At the r2SCAN+SOC level, intermetallic AuRh (P-6m2, No. 187) shows an average DOS within approximately ±0.2 eV of the Fermi level of 1.187 states/eV per atom, a largest on-site spin moment of 0.928 μ_B and a maximum on-site orbital magnetic moment (absolute value) of 0.046 μ_B.

At the SCAN level, the strontium platinum antimonide SrPtSb (P-6m2, No. 187) shows a ΔHf of -1.17 eV per atom.

At the r2SCAN meta-GGA level, intermetallic Nb2W3Cr4 (P-3m1, No. 164) shows a ΔHf of 0.14 eV per atom.

At the HSE06 hybrid DFT level, Ba2SnS4 (Ama2) shows a computed minimum direct band gap of 3.550 eV and a harmonic mean of the directional hole effective masses of 0.820 m_0.

According to vdW-DF3-opt2, CClO2Pb (C2/m, No. 12) (+2% biaxial strain parallel to (010), zero out-of-plane strain) has a computed band gap of 2.96 eV.

At the HSE12 level, intermetallic TaZr3Ga2 (Fmm2, No. 42) shows a computed band gap of 0.00 eV.

At the HSE12s+SOC level, intermetallic IrCu2Al4 (Cmmm, No. 65) shows a computed band gap of 0.00 eV.

At the DFT (PBEsol) level, Al6CoSi2 (P-62m, No. 189) shows a computed band gap of 0.00 eV.

According to r2SCAN meta-GGA, TiHfZr2 (P4/mmm) (on the lattice of ScHfZr2) has an ab-plane ρ × λ of 7.098 10⁻¹⁶ Ω m² and a c-axis resistivity scaling figure of merit (ρ0λ) of 7.318 10⁻¹⁶ Ω m².

According to HSE06 hybrid DFT, HfWNbC3 (I4mm) has an average DOS within approximately ±0.2 eV of the Fermi level of 0.306 states/eV per atom.

According to DFT-LDA, ZnWO4 (P2/c) (+2.4% uniaxial strain along [001]) has a strain energy Es of 4.059 meV atom⁻¹ and a uniaxial stress (tension positive) of 5.062 GPa.

At the r2SCAN meta-GGA level, Zr4CdGa (I422) shows an average DOS within approximately ±0.2 eV of the Fermi level of 1.049 states/eV per atom.

According to DFT (PBEsol), intermetallic Nb3Ru (P4/mmm, No. 123) has a Debye temperature (elastic) of 367.0 K.

At the PET-OMat-S+D3(BJ) (machine-learned potential) level, Au2HPS4 (P1, No. 1) (+1% (001) biaxial strain) shows a cell volume per atom of 20.5 Å3/atom.

According to HSE06 hybrid DFT, intermetallic MnPtCu2 (I4/mmm, No. 139) (remark: without LO-TO splitting) has a highest phonon wavenumber at q = 0 (without LO–TO splitting) of 227 cm⁻¹.

According to HSE06 hybrid DFT, the barium yttrium lutetium oxide Ba4Y3LuO10 (Cm, No. 8) has a Lu–neighbour distance averaged over the 4 closest atoms of 2.097 Å and an Y–neighbour distance averaged over the 4 closest atoms of 2.206 Å.

According to MS-B86bl, the yttrium tantalum arsenide YTaAs (I4/mmm, No. 139) has a cell volume per atom of 20.3 Å3/atom.

At the SevenNet-0 (machine-learned potential) level, intermetallic Y5Zn (P4/mmm, No. 123) shows a cell volume per atom of 29.5 Å3/atom.

At the r2SCAN meta-GGA level, Nb2MoRu4Cu (P4/mmm) (on the lattice of Nb2MoRu4Ag) shows an average DOS within approximately ±0.2 eV of the Fermi level of 0.674 states/eV per atom.

According to HSE06+D3(BJ), CdI2-type hafnium disulfide has a computed minimum direct band gap of 2.769 eV.

According to HISS, Ga2S3TeTl2 (P3m1, No. 156) (at a pressure of 0.5 GPa) has a computed minimum direct band gap of 0.916 eV.

At the SCAN level, the sodium strontium lead bromide Na2SrPbBr6 (R3, No. 146) (lattice fixed to that of Na2SrPbCl6) shows a computed minimum direct band gap of 4.093 eV.

At the optB86b-vdW level, the magnesium mercury sulfide Mg3HgS4 (Cmmm, No. 65) (strained +3.6% in shear between [100] and [010]) shows a computed band gap of 0.21 eV.

At the DFT-LDA level, IrBiTe (P213) shows a cell volume per atom of 22.5 Å3/atom.